oxygen adatom on germanium (110) whose top-layer atoms each carry one hydrogen atom, coverage of 0.74 nm⁻² | r2SCAN+rVV10 (remark: at best metastable, as a reacted form is lower in r2SCAN+rVV10; a bond of the surface opens) | shortest interfacial O-Ge bond, adsorbate O to substrate Ge: 1.78 Å
non-crystalline In–Ga–Zn oxide with [In]:[Ga]:[Zn] = 4:1:1, O atom (bonded to 4 In; 3.20 Å from the defect) at an O vacancy holding one H (charge -1; as H on metal; the missing O was bonded to 3 In and 1 Zn; nearest metals Zn at 1.6 Å, In at 2.1 Å, In at 2.2 Å, In at 3.6 Å and In at 3.7 Å) | r2SCAN (remark: not checked against measurements; a learned potential made the glass; it may ionize in a larger cell; metals trap two of the electrons, and in HSE06 such forms are almost never as stable as charge +1; includes a lasting rearrangement of the glass; without the cell's charged background, about 0.2 eV higher per unit of positive charge; with the core hole its sign may differ) | initial-state O 1s core-level binding energy shift relative to the O average in the defect-free film: 0.46 eV | initial-state O 1s core-level binding energy shift relative to the same atom in the defect-free structure: 0.01 eV
AlH* dissociation to Al* and H* on Al-terminated Al$_3$Ti(110) | harmonic transition-state theory on r2SCAN+rVV10//rev-vdW-DF2 (remark: the same calculation in rev-vdW-DF2 missed its lab check on barriers) | decadic logarithm of the forward rate coefficient in s⁻¹ at 200 °C: 5.0 | decadic logarithm of the forward rate coefficient in s⁻¹ at 300 °C: 6.4 | decadic logarithm of the forward rate coefficient in s⁻¹ at 400 °C: 7.4 | log10(k$_{rev}$/s⁻¹) at 300 °C, per site at unit coverages: 7.4
[MoO$_2$(OH)$_2$(H$_2$O)](aq) + HF ⇌ [MoO$_2$F(OH)(H$_2$O)$_2$](aq) | LC-ωPBE-D3(BJ)/SMD//B3LYP-D4 with no outer waters (remark: not checked against measurements, and ωB97M-V/SMD's mean absolute error on binding constants is 8.1 log units) | base-10 logarithm of the equilibrium constant at 25 °C: 5.6
the gas-phase dissociative ionization e⁻ + Ni(EtCp)F → NiF + EtCp⁺ + 2 e⁻ | PBE0-D3(BJ)//ωB97X-D3(BJ) (remark: not checked against measurements; a ground state's spin is unsure) | 0 K thermochemical threshold energy: 11.47 eV
dimerized Si(100) (2×1) fully covered by NH$_2$/H pairs, one per dimer, with the NH$_2$ groups in line along one side of the row, Si atom (in C3H9Si; bonded to 3 C, and to N of the surface) of the adsorbed product of the step N-H* + SiMe3(NMe2) → N-SiMe3* + HNMe2, surface coverage 0.85 nm⁻² | r2SCAN ΔSCF on r2SCAN+rVV10 geometries (remark: not checked against measurements; the product may have lower forms) | Si 2p3/2 CLS (reference: Si bonded to N and 3 C in SiMe3(NMe2) vapor): -1.06 eV | initial-state part of the Si 2p3/2 shift (relative to Si bonded to N and 3 C in gaseous SiMe3(NMe2)): 0.24 eV | final-state (screening) part of the Si 2p3/2 shift (relative to Si bonded to N and 3 C in gaseous SiMe3(NMe2)): -1.30 eV
an isolated pair of neutral P and In atoms, lowest electronic state found, classical scattering by the repulsive part of the potential, by centre-of-mass energy | scalar-relativistic CCSD(T) (remark: not checked against measurements) | MTCS at 100 eV: 3.87 Å² | MTCS at 300 eV: 2.37 Å² | MTCS at 1000 eV: 1.25 Å² | MTCS at 3000 eV: 0.600 Å²
AlMe2Cl adsorbed on a free sheet of graphene, adsorbed without dissociation, 0.77/nm² | r2SCAN+rVV10 (remark: not checked against measurements; counts from the monomer, though the vapour can be largely dimers) | adsorption energy (negative if bound): -0.50 eV
RhSi (Pnma), randomly placed Rh atoms on Si sites, 3.0 per 100 lattice sites, or 6% of the Si sites | PBEsol (remark: a cell changed shape, which a film might not allow) | mass density: 8.31 g/cm³ | ΔV/V$_0$ vs. the defect-free crystal with equal site count (uncertainty ≥ 0.5 percentage points): 0.2 %
reaction Al(C2H5)(Cp)* → Al(C2H5)* + (Cp)* on Al-terminated θ-CuAl2(001) | optB88-vdW//rev-vdW-DF2 (remark: this method puts whole depositions too far uphill; a bond is so stretched that an adsorbate may be little more than its pieces) | ΔE of reaction with adsorbates at infinite separation: -0.09 eV
*MoO$_2$Cl$_2$ → *MoO$_2$Cl + *Cl on Mo(110) predosed with oxygen to 6.2 atoms nm⁻², slab area 1.12 × 10⁻¹⁴ cm² per cell | optB88-vdW//rev-vdW-DF2 (remark: the same calculation in rev-vdW-DF2 missed its lab check on clean surfaces' barriers; the layer rearranges into a higher form than its reference, and a lower one may exist; an adsorbed state may be short-lived; it may split as it lands; no saddle, and the path may rise further) | peak energy of the proposed reaction pathway with respect to the adsorbed reactant: 0.05 eV
hydroxylated monoclinic ZrO$_2$($\bar{1}$11) with 4.5 bridging OH/nm², reaction O-H* + GaMe3 → O-GaMe2* + CH4 (first ligand exchange), slab model with a 1.33 nm² lateral cell | rev-vdW-DF2//r2SCAN+rVV10 (remark: r2SCAN+rVV10 missed its lab check on barriers) | E$_a$ from the adsorbed state: 0.92 eV | energy of the transition state above the separated reactants: -0.13 eV | reverse barrier from the adsorbed products: 0.95 eV
Co at the (11-24)[1-100] symmetric tilt grain boundary in hcp Ru, 1.55 solute atoms per nm² | RPBE (remark: the same calculation in r2SCAN missed its lab check) | minimum segregation energy over all sites, relative to the most stable bulk Ru site (negative if bound): -0.31 eV
gaseous Ti(CH2SiMe3)Cl3, name: trichloro(trimethylsilylmethyl)titanium | ωB97M-V//ωB97X-D3(BJ) | ΔE$_{relax}$ (anion, neutral geometry → anion geometry): -0.58 eV
N-decorated O vacancy near the interface of amorphous HfO$_2$ on amorphous In$_3$GaZn$_2$O$_8$, distance from interface 1 into the amorphous In$_3$GaZn$_2$O$_8$: 2.9 Å | r2SCAN (remark: one site in one model; the glass itself may hold the carrier; the same calculation in HSE06 missed its lab check) | defect level (+2/-1) above E$_V$ of a-In$_3$GaZn$_2$O$_8$: 0.66 eV
molybdenum disulphide (MoS$_2$), primary knock-on molybdenum atom, 2H polytype, bonded to 6 S, 150-atom cell at 0 K, at r2SCAN+rVV10's lattice, kicked about 3° off the line of one of its bonds, towards that neighbour, 3° from pointing at a bonded neighbour, 130° from the c axis, on a line that passes 0.1 Å from the S atom 2.4 Å ahead, one trajectory after a recoil of 17.2 eV | HSE06 on r2SCAN geometries (remark: not checked against measurements) | highest potential energy of any trajectory frame, referenced to the ideal crystal: 15.42 eV
amorphous Ga2O3, O atom (bonded to 3 Ga; 3.57 Å from the defect) at interstitial H (charge -1; as H on metal; nearest metals Ga at 1.5 Å, Ga at 1.9 Å, Ga at 2.9 Å, Ga at 3.2 Å and Ga at 3.3 Å) | r2SCAN (remark: such values missed their lab check; a learned potential made the glass; usually not the lowest form at this charge) | ¹⁷O NMR quadrupolar coupling parameter C_Q: 4.94 MHz | electric field gradient asymmetry parameter: 0.65
zinc (Zn) (P6$_3$/mmc, hexagonal), 1/3[$\bar{1}$2$\bar{1}$0](10$\bar{1}$1) slip | r2SCAN (remark: not checked against measurements) | γ$_{us}$ (normal and lateral relaxation): 527 mJ/m² | normalised shear displacement at the peak of the γ-line, relaxed laterally and along the normal: 0.5
dissociative electron attachment to gas-phase WF$_2$Cl yielding WFCl⁻ + F | ωB97M-V//ωB97X-D3(BJ) (remark: not checked against measurements; a ground state's spin is unsure) | 0 K thermochemical threshold energy: 3.82 eV
non-crystalline InGaZnO$_4$, O atom (neighbours Ga at 1.80 Å (which has 4 O), Zn at 1.86 Å (4 O), Zn at 1.94 Å (4 O); 2.52 Å from the defect) at an O vacancy (charge +2; the missing O was bonded to 1 In, 1 Ga and 1 Zn; nearest metals In at 1.7 Å, Zn at 2.1 Å, Zn at 3.0 Å, Ga at 3.1 Å and Ga at 3.4 Å) | LAK with a full core hole on r2SCAN geometries (remark: such values missed their lab check; a learned potential made the glass; includes a lasting rearrangement of the glass) | shift in the O K-edge absorption threshold with respect to the same atom without the defect: -0.30 eV | shift of the intensity-weighted mean energy of the O K-edge absorption vs. the same atom with the defect absent: 0.03 eV
Al(N(CH$_3$)$_2$)F$_2$ on the Al/Rh-terminated RhAl(110) surface | RPBE//rev-vdW-DF2 (remark: the same calculation in rev-vdW-DF2 missed its lab check on binding energies) | harmonic Gibbs free energy of adsorption at 10 Pa and 200 °C: 0.18 eV | harmonic Gibbs free energy of adsorption at 10 Pa and 300 °C: 0.46 eV | harmonic Gibbs free energy of adsorption at 10 Pa and 400 °C: 0.75 eV
4H-silicon carbide, complex formed by an As atom occupying a Si lattice site and H in an interstitial position, 4H structure, net charge 0, Cs-symmetric geometry | PBEsol at r2SCAN's lattice | ⟨d(H–Si)⟩ over 3 Si neighbors of the defect H: 1.812 Å
HCOOH* → COOH* + H* on Rh(111) already carrying 6.0 × 10¹⁴ CO/cm², slab area 1.01 × 10⁻¹⁴ cm² per cell | r2SCAN+rVV10//rev-vdW-DF2 (remark: the same calculation in rev-vdW-DF2 missed its lab check on clean surfaces' barriers; the slab's lower magnetic state isn't used; the clean surface's value is doubtful) | ΔE$_{TS}$ relative to the clean surface (gas-phase reference for both): -0.21 eV
unsupported (110) nanosheet comprising 4 cationic layers of t-HfO$_2$ (P42/nmc), indexed with a = 3.6 Å, b = 3.6 Å, c = 5.2 Å, coverage of 2 H$_2$O per 26 Å² on each surface | HSE06 on r2SCAN+rVV10 geometries (remark: not checked against measurements) | excess energy over the bulk monoclinic (P21/c) polymorph and free H$_2$O molecules at 0 K: 97.7 meV per cation | polymorph energy of the bulk from which the slab was cut, measured from the monoclinic (P21/c) bulk: 154.7 meV per cation
*TaHI$_4$ → *TaI$_4$ + *H on Al$_3$Ta(110) (Al-terminated) | harmonic transition-state theory on RPBE//rev-vdW-DF2 | decadic logarithm of the forward rate coefficient in s⁻¹ at 200 °C: 7.6 | decadic logarithm of the forward rate coefficient in s⁻¹ at 300 °C: 8.5 | decadic logarithm of the forward rate coefficient in s⁻¹ at 400 °C: 9.1 | log10(k$_{rev}$/s⁻¹) at 300 °C, per site at unit coverages: 9.4
wurtzite-type GaN substituted with beryllium on 12.5% of the cation sites and compensating nitrogen vacancies on 4.17% of the nitrogen sites, cell and ions relaxed to zero stress, single Ga$_{42}$Be$_6$N$_{46}$ SQS cell | PBEsol (remark: not checked against measurements) | thickness-mode electromechanical coupling coefficient kt²: 1.5 %
Mo(C6H6)2 adsorbed on amorphous Si2N2O with 1.7 NH2, 3.4 OH and 3.4 NH per nm², coverage 0.85 per nm², intact | r2SCAN+rVV10 (remark: one small patch, and a learned potential made the glass; the surface is metastable, as it has a lower form) | q$_{ads}$ (Bader, net): 0.03 e | vacuum level shift upon adsorption: -0.46 eV
the gas-phase dissociative electron attachment e⁻ + SiBr(NMe2)2 → SiBr(NMe2)⁻ + NMe2 | PBE0-D3(BJ)//ωB97X-D3(BJ) (remark: not checked against measurements) | 0 K thermochemical threshold energy: 1.48 eV
single gas-phase pair of neutral Fe and I atoms, Φ = V/V$_C$, with V$_C$ the bare-nucleus Coulomb repulsion, lowest electronic state found | scalar-relativistic r2SCAN (remark: not checked against measurements) | screening function at an interatomic distance of 0.7 Å: 0.0231 | screening function at an interatomic distance of 0.8 Å: 0.0163 | screening function at an interatomic distance of 0.9 Å: 0.0116 | screening function at an interatomic distance of 1 Å: 0.00819 | screening function at an interatomic distance of 1.1 Å: 0.00570 | screening function at an interatomic distance of 1.2 Å: 0.00404
AlN(0001), with NH2 on three in four of the top Al atoms and NH3 on the rest, dichlorobis(cyclopentadienyl)hafnium adsorbed, 1.00 nm² cell | transition-state theory on optB88-vdW//r2SCAN+rVV10 (remark: not checked against measurements; the polar slab has an unscreened field) | activation energy of non-dissociative desorption at 250 °C (Arrhenius): 0.76 eV | log10[k$_{des}$,mol (s⁻¹)] at 150 °C: 8.4 | log10[k$_{des}$,mol (s⁻¹)] at 250 °C: 10.2 | log10[k$_{des}$,mol (s⁻¹)] at 350 °C: 11.3 | log10[k$_{des}$,mol (s⁻¹)] at 450 °C: 12.2
AlH$_2$Cl adsorbed on Al$_3$Sc(111) exposing both Al and Sc atoms | optB88-vdW//rev-vdW-DF2 (remark: the same calculation in rev-vdW-DF2 missed its lab check; some starts fell apart, so it may be short-lived) | adsorption energy E$_{ads}$ (negative = bound): -1.71 eV | formation energy w.r.t. Al(s) + HCl(g) + H$_2$(g): -2.10 eV
[Fe(C$_2$H$_2$N$_3$)(H$_2$O)$_5$]+ in aqueous media, octahedral, quintet, ligand bound by 1 ring N; ligand, in any protonation state: 1,2,4-triazole | B3LYP-D4/C-PCM with no outer waters | bond length d(Fe–N) to the ligand's ring donor atom: 2.089 Å | shortest Fe–O(water) distance: 2.169 Å | length of the longest iron–water bond: 2.224 Å